SiO2(101) (α-cristobalite, 4.9 single silanols/nm²), band of the scissor of CH2 bonded to two C (one mode per cell) at the reacting site before the step O-Ru(EtCp)* + N2H4 → O-Ru(NHNH2)* + EtCpH (earlier: Ru(EtCp)(dmpd) binds at O-H and loses dmpd as Hdmpd; dmpd = 2,4-dimethylpentadienyl), 1.6 nm² surface cell / DFT (PBEsol) (remark: such values missed their lab check in r2SCAN+rVV10; another conformer than in r2SCAN+rVV10) / harm. freq.: 1395 cm^-1